When amorphous Zr64Ta36 oxide is calculated with r²SCAN (remark: a learned potential made the glass), the static dielectric constant is 23.3.
When amorphous Al31.8La4.9Sr4.1O59.2 is calculated with r2SCAN+rVV10 (remark: a learned potential made the glass), the density is 3.791 g/cm³, the Young's modulus is 118 GPa, the mean coordination of the cations is 4.99, the mean bond length is 2.035 Å and the formation energy is -3.32 eV/atom.
We ran r²SCAN on amorphous Zn25.5Ga10.9W5.4O58.2 (remark: a learned potential made the glass) and found that its static dielectric constant is 13.4.
We ran HSE on amorphous La22.2Si14.8O63 (remark: a learned potential made the glass) and found that its computed gap with tail states is 5.56 eV.
We ran r2SCAN+rVV10 on amorphous Ta22.6Y8.4O69 (remark: a learned potential made the glass) and found that its density is 7.192 g/cm³, its Young's modulus is 92.9 GPa, its mean coordination of the cations is 6.02, its mean bond length is 2.078 Å and its formation energy is -3.25 eV/atom.
We ran r2SCAN+rVV10 on amorphous Ge14Se58S28 (remark: a learned potential made the glass) and found that its density is 3.621 g/cm³, its Young's modulus is 11.7 GPa, its mean coordination is 2.28, its mean bond length is 2.299 Å and its formation energy is -0.0425 eV/atom.
When amorphous B–Si–O–N (25 at.% B, 14.1 at.% Si, 51.1 at.% O and 9.7 at.% N) is calculated with r2SCAN+rVV10 (remark: a learned potential made the glass), the density is 2.097 g/cm³, the Young's modulus is 53.1 GPa, the mean coordination of the cations is 3.34, the mean bond length is 1.497 Å and the formation energy is -2.37 eV/atom.
We ran r2SCAN+rVV10 on amorphous Si51Sr23Al21B5 oxide (remark: a learned potential made the glass) and found that its mean bond length is 1.982 Å and its formation energy is -3.11 eV/atom.